Simulation summary

G0W0+BSE predicts that the cesium strontium zinc bromide Cs2SrZnBr6 (Fm-3m, No. 225) has a refractive index at λ = 589 nm from the Bethe–Salpeter equation of 1.817.
PET-OMat-S (machine-learned potential) gives BaAu2SiSe2Te2 (C2, No. 5) a formation energy per atom of -0.6 eV/atom.